At the r2SCAN+rVV10//rev-vdW-DF2 level, the reaction Ru(hfac)* + O* → Ru* + CF3C(O)2CHC(CF3)O* on Ru(0001) (hfac: hexafluoroacetylacetonate) (remark: this method puts whole depositions too far uphill) shows a ΔE of reaction with adsorbates at infinite separation of 1.25 eV.